First-principles data

[RPBE//r2SCAN+rVV10] initially clean, unterminated 4H-SiC(112̄0) after adsorbing 0.9 nm⁻² of S, reaction 1/2 S2(g) → S(surface), surface unit cell of 1.07 nm² (remark: r2SCAN+rVV10 missed its lab check on metals): mean reaction energy (from zero up to this coverage) = -1.73 eV
[HSE06//r2SCAN+rVV10] dimer-reconstructed Ge(100)-(2×1) surface, each dimer atom capped by one H, after uptake of 0.8 HF nm⁻², reaction HF(g) → HF(surface, split or whole), surface unit cell of 1.28 nm² (remark: r2SCAN+rVV10 missed its lab check on metals; a rebuilt layer, which a real surface needn't reach): mean reaction energy (from zero up to this coverage) = -0.11 eV
[HSE06//r2SCAN+rVV10] α-quartz SiO2(0001) with 9.7 geminal silanols per nm², after replacing 6.3 OH per nm² by Cl, reaction OH(surface) + HCl(g) → Cl(surface) + H2O(g), 1.44 nm² cell (remark: not checked against measurements; a rebuilt layer, which a real surface needn't reach): mean reaction energy (from 3.5 per nm² up to this coverage) = 0.39 eV
[rev-vdW-DF2//r2SCAN+rVV10] hydroxylated α-Al2O3(1-102), with 4.1 terminal OH and 4.1 bridging OH per nm², after adsorbing 0.8 HCl per nm², reaction HCl(g) → HCl(surface, split or whole), surface unit cell of 1.22 nm² (remark: not checked against measurements; the starting surface has a lower form): mean reaction energy (from zero up to this coverage) = -2.07 eV
[rev-vdW-DF2//r2SCAN+rVV10] Si(111):OH (1 ML OH on the top Si atoms) after substitution of 2.6 OH nm⁻² by Cl, reaction OH(surface) + HCl(g) → Cl(surface) + H2O(g), surface unit cell of 1.15 nm² (remark: r2SCAN+rVV10 missed its lab check on metals): mean reaction energy (from zero up to this coverage) = -0.20 eV, mean reaction energy (from 0.9 per nm² up to this coverage) = -0.19 eV
[RPBE//r2SCAN+rVV10] initially bare Ir(100), after adsorbing 10.2 I per nm², reaction HI(g) → I(surface) + 1/2 H2(g), 1.18 nm² cell (remark: r2SCAN+rVV10 missed its lab check; a rebuilt layer, which a real surface needn't reach): mean reaction energy (from zero up to this coverage) = -0.73 eV
[rev-vdW-DF2//r2SCAN+rVV10] I-adsorbed W(110) (θ = 10.6 I/nm², initially adsorbate-free surface), reaction 1/2 I2(g) → I(surface), surface unit cell of 0.85 nm² (remark: r2SCAN+rVV10 missed its lab check; a rebuilt layer, which a real surface needn't reach): mean reaction energy (from zero up to this coverage) = -1.34 eV, mean reaction energy (from 7.1 per nm² up to this coverage) = 0.19 eV
[RPBE//r2SCAN+rVV10] F-substituted SrO-terminated tetragonal SrTiO₃(001), initially bare, with 0.8 O per nm² each swapped for 2 F, reaction O(surface) + F2(g) → 2 F(surface) + 1/2 O2(g), surface unit cell of 1.21 nm² (remark: not checked against measurements): mean reaction energy (from zero up to this coverage) = -5.63 eV